Compound	Symmetry	Case	Method	Remark	Result
Au adatom on Ti(0001)	-	-	DFT (PBEsol)	the same calculation in r2SCAN+rVV10 missed its lab check on metal adatoms; the program warned about an electronic state	E_b of the adatom relative to the free atom (negative = bound) -4.695 eV
Ru	P63/mmc	solute Mo on the (0001) surface, unreconstructed, with the B step (close-packed, with a triangular microfacet), on the vicinal (01-19) surface with terraces 10.5 Å wide on average, between A and B steps in turn, one Mo per 8.1 Å of step, with Mo as an adatom on the terrace, in an hcp hollow	DFT (PBEsol)	-	vertical distance above the unrelaxed terrace plane 1.66 angstrom; minimum Mo-Ru distance 2.33 angstrom